Calculated properties

compound, case, functional, remark, result
OH-terminated amorphous SiO₂ (4.1 OH nm⁻²), "reaction O-H* + Ru(tmm)(CO)3 → O-Ru(CO)3(tmm·H)* (Ru(tmm)(CO)3 = tricarbonyl(trimethylenemethane)ruthenium) at a full inhibitor layer of butylphosphonic acid (bound by BuPO3H2 + OH* → PC4H10O3* + H2O; 3.4 per nm²), 1.45 nm² cell", r²SCAN+rVV10, "not checked against measurements; a structure isn't fully relaxed; from a constrained structure, not a true saddle; one patch of a glass that a learned potential made; the slab has a lower form", "ETS relative to the separated reactants 2.96 eV; ETS − EIS, with the adsorbed state as initial state (IS) 3.73 eV; change in transition-state energy on inhibition, inhibited minus uninhibited, most favourable site on each surface 2.79 eV"
clean Ru(0001) surface, "reaction [C6H17N2Si]* + Ti(NMe2)4 → NMe2* + [C6H17N2Si]Ti(NMe2)3* (Ti(NMe2)4 = tetrakis(dimethylamido)titanium) at a full inhibitor layer of bis(dimethylamino)dimethylsilane (bound by SiMe2(NMe2)2 → SiC6H17N2* + ½ H2; 1.9 per nm²), less one molecule per cell,, 1.57 nm² cell", optB88-vdW//r²SCAN+rVV10, "not checked against measurements; from a constrained structure, not a true saddle", "ETS relative to the separated reactants 1.38 eV; ETS − EIS, with the adsorbed state as initial state (IS) 2.71 eV"